Computed values

Ga-on-Ti substitution at the (101) wall between head-to-tail 90° domains in tetragonal PbTiO3, one defect per 89 Å² of domain wall, in charge state -1, at reduced coordinates (0.5, 0.5, 0.5) of the nonpolar parent cell / r²SCAN+rVV10 (remark: not checked against measurements; a lower bound) / domain-wall propagation barrier in the absence of the defect, at equal wall area 0.043 eV
interstitial O at a 180° DW on (100) in polar orthorhombic (Pca21) Hf0.5Zr0.5O2, tetragonal-reversed, polar-in-register wall, cations layered in alternating planes along c, charge -2, position (0, 0, 0.5) of the non-polar parent unit cell, one defect every 51 Å² of wall, wall advancing by O crossing the cation plane / LDA on r²SCAN+rVV10 geometries (remark: not checked against measurements) / domain-wall propagation barrier in the absence of the defect, at equal wall area 0.138 eV
substitutional N_O defect at the (010) 180° domain wall of Pca2_1 HfO2, with the tetragonal pattern kept and the polar layers in register, at -2% biaxial strain across the polar axis, charge -1, defect at (0.25, 0.75, 0.25) of the non-polar parent's cell, 3-fold O site, one defect per 52 Å² of wall, wall moving with oxygen staying in its cation tetrahedron / PBEsol on r²SCAN+rVV10 geometries (remark: not checked against measurements) / domain-wall propagation barrier in the absence of the defect, at equal wall area 0.131 eV
yttrium substituting for zinc at the 180-degree domain wall on (21-30) in wurtzite ZnO, IDB* structure, kink-kink separation 2.5 cells, kink-mediated wall motion using the existing kinks, defect charge state q = +1, areal density 1/(89 Å²) on the wall / LDA on r²SCAN+rVV10 geometries (remark: not checked against measurements) / domain-wall propagation barrier in the absence of the defect, at equal wall area 0.524 eV